crystal; case; method; remark; result
Mo3Te2Se4; 2D sheet; DFT-PBEsol; doubtful: the cell and its end members may not have kept one structure; mixing enthalpy ΔH_mix with respect to MoTe2 and MoSe2 in the same 2D structure 7.003 meV per atom
Fe3Ge; (111) thin film, ~8 Å thick, outermost Fe replaced by Os; DFT-PBE; -; theoretical energy gap 0.0 eV